First-principles data

| Compound | Functional | κ$_L$ (Slack, 300 K) [W m⁻¹ K⁻¹] |
|---|---|---|
| omeiite (OsAs$_2$) | Slack's formula on r2SCAN's elastic constants | 49.5 |